Computed values

| Crystal | Symmetry | System | Functional | Remark | Result | lab value |
|---|---|---|---|---|---|---|
| freestanding (210)-oriented antipolar Pbca HfO2 thin film with a thickness of 8 cation layers | - | reference cell for hkl: 10.0 × 5.2 × 5.0 Å, adsorbate loading per face: 3 H2O per 73 Å² | r2SCAN on r2SCAN+rVV10 geometries | the same calculation in r2SCAN+rVV10 missed its lab check | E_surf (mean of both faces, relative to the crystal and free H2O at 0 K) 0.51 J m⁻²; average adsorption energy E_ads per H2O molecule, referenced to the clean slab (negative if favourable) -1.955 eV | - |
| a free-standing (110) film of 4 cation layers cut from α-PbO2-type (Pbcn) TiO2 | - | indexed on a 4.5 × 5.5 × 4.9 Å cell, with 2 H2O taken up on each face per 35 Å² cell | PBEsol on r2SCAN+rVV10 geometries | the same calculation in r2SCAN+rVV10 missed its lab check | E_surf (mean of both faces, relative to the crystal and free H2O at 0 K) -0.23 J m⁻²; average adsorption energy E_ads per H2O molecule, referenced to the clean slab (negative if favourable) -1.368 eV | - |
| a free-standing (211) film of 5 cation layers cut from antipolar orthorhombic (Pbca) ZrO2 | - | indexed on a 10.1 × 5.3 × 5.1 Å cell, with 4 × (O replaced by 2 F) on each face per 91 Å² cell | one-shot HSE06 on r2SCAN+rVV10 orbitals and geometries | not checked against measurements | E_surf (mean of both faces, relative to the crystal and free HF and H2O at 0 K) -0.23 J m⁻²; ΔE vs. bulk m-phase (P21/c) and free HF and H2O at 0 K -11.7 meV per cation; E(parent bulk) − E(monoclinic P21/c bulk) 54.5 meV per cation; energy of the exchange reaction between the bare film and HF, evolving H2O, per O replaced by 2 F (negative if exothermic) -1.961 eV; ionisation energy change ΔIE from the bare film (bulk band-edge reference, two-face average) 0.86 eV | - |
| Co | P6_3/mmc, hexagonal | (6-1-50) surface plane, non-reconstructed, misoriented from (10-10), terraces capped by a narrowly spaced plane pair, energetically preferred edge termination at the PBEsol level, its lowest-coordination site being Co with 7 nearest neighbors | RPBE on rescaled PBEsol geometries | not checked against measurements | E_surf 2.12 J m⁻² | Co (Fm-3m): mean surface energy = 1.95 J/m² (solid at melting point) |
| Pt | Fm-3m, cubic | (1 1 2) surface plane, unreconstructed (111) vicinal | RPBE on rescaled PBEsol geometries | not checked against measurements | E_surf 1.44 J m⁻² | Pt (Fm-3m): mean surface energy = 2.28 J/m² (at the melting point) |
| a free-standing (110) film of 8 cation layers cut from monoclinic (P21/c) Hf0.5Zr0.5O2 | - | Hf and Zr in alternate planes, with 3 HCl taken up on each face per 38 Å² cell | one-shot HSE06 on r2SCAN+rVV10 orbitals and geometries | not checked against measurements | E_surf (mean of both faces, relative to the crystal and free HCl at 0 K) -0.14 J m⁻²; energy above the monoclinic bulk (space group P21/c), with HCl referenced to the free molecule at 0 K -42.0 meV per cation; E(parent bulk) − E(monoclinic P21/c bulk) 0.1 meV per cation; average adsorption energy E_ads per HCl molecule, referenced to the clean slab (negative if favourable) -1.259 eV | - |
| substrate-free GeO2 film (tetragonal rutile, P42/mnm) with (101) orientation and 6 layers of cations | - | 2×1 cell, 1 × (O → 2 F) on each face, 46 Å² cell | PBEsol on r2SCAN+rVV10 geometries | not checked against measurements | E_surf (mean of both faces, relative to the crystal and free HF and H2O at 0 K) 1.05 J m⁻²; energy referenced to the bulk rutile-type (P42/mnm) phase and free HF and H2O molecules at 0 K 252.6 meV per cation; energy of the exchange reaction between the bare film and HF, evolving H2O, per O replaced by 2 F (negative if exothermic) -1.617 eV; magnitude of the vacuum potential step across the slab 0.00 eV | - |
| Rh | Fm-3m, cubic | (5 3 -1) surface plane, unreconstructed (110) vicinal | RPBE on rescaled PBEsol geometries | not checked against measurements | E_surf 2.24 J m⁻² | - |
| isolated ZnO(100) slab of 8 cation planes built from the B1 (Fm-3m) phase | - | 4 adsorbed H2O per face in a 2×2 cell (36 Å²) | LDA on r2SCAN+rVV10 geometries | the same calculation in r2SCAN+rVV10 missed its lab check | E_surf (mean of both faces, relative to the crystal and free H2O at 0 K) -1.13 J m⁻²; average adsorption energy E_ads per H2O molecule, referenced to the clean slab (negative if favourable) -1.187 eV | - |
| Ir | Fm-3m, cubic | (6 5 0) surface plane, unreconstructed (110) vicinal | RPBE on rescaled PBEsol geometries | not checked against measurements | E_surf 2.67 J m⁻² | - |
| Ni | Fm-3m, cubic | (3 3 5) surface plane, unreconstructed (111) vicinal | LDA on rescaled PBEsol geometries | not checked against measurements | E_surf 2.81 J m⁻² | Ni (Fm-3m): mean surface energy = 2.28 J/m² (crystal-vapor) |